DFT results

According to optB88-vdW//rev-vdW-DF2, the reaction 1/2 [RhCl(CO)2]2(g) + 1/4 N2H4(g) → Rh(s) + 2 CO(g) + 1/4 N2(g) + HCl(g) (remark: this method missed its lab check, putting depositions too far uphill) has a Gibbs free energy of reaction at 200 °C and 1 bar partial pressure of each gas of -0.28 eV.